Within MACE-MPA-0 (machine-learned potential), As₃Ga₇N₃P (R3m) is found to have a G_VRH of 32.82 GPa, a Young's modulus (Voigt–Reuss–Hill average) of 85.98 GPa, an elastic tensor component C11 of 115.8 GPa, an elastic tensor component C12 of 53.41 GPa, an elastic tensor component C13 of 49.10 GPa and an elastic tensor component C33 of 146.6 GPa.

AlBInN₃ (P3m1) was studied in PET-OMAD-S (machine-learned potential), where its lowest optical phonon frequency at Γ (imaginary shown as negative) equals 103.8 cm-1.